MoWN2 (P63/mmc) was studied in PET-OMat-S (machine-learned potential), where its bulk modulus equals 369 GPa.

Within r²SCAN, the point defect O_i (q = 0) in WTaTiN3 (P3m1) (24-atom cell, from the pure elements) is found to have a formation energy of 3.58 eV.

Bi substituting for Sb in GdSb (Fm-3m) (1 in 16) was studied in GGA-PBEsol, where its lattice constant a equals 6.180 Å, its mean distance from the doped site to its 6 nearest neighbours equals 3.118 Å and its change in volume per atom equals 0.381 %.

Within PBE+D3(BJ), a 2D slab of GaCuI4 (C2/m) (3 layers) is found to have a work function of 4.99 eV.

A 2D slab of H2MnO2 was studied in SevenNet-l3i5 (machine-learned potential), where its mean in-plane Young's modulus of the sheet equals 44.18 N/m.

A 2D slab of 2H-SnS2 (P-3m1) (1 layer) was studied in DFT-LDA, where its cleavage energy equals 0.23 J/m².

Within GGA-PBE, Nb substituting for Zr (site 2 of 2) in HfZr3O8 (P-4m2) (1 in 12) is found to have a lattice constant a of 3.612 Å, a lattice constant c of 10.52 Å, a mean distance from the doped site to its 4 nearest neighbours of 2.003 Å and a change in volume per atom of -0.277 %.

The point defect Ag_Si (site 4 of 4) in SiO2 (P1) (1 in 8) was studied in MACE-MPA-0 (machine-learned potential), where its substitution energy equals 11.24 eV.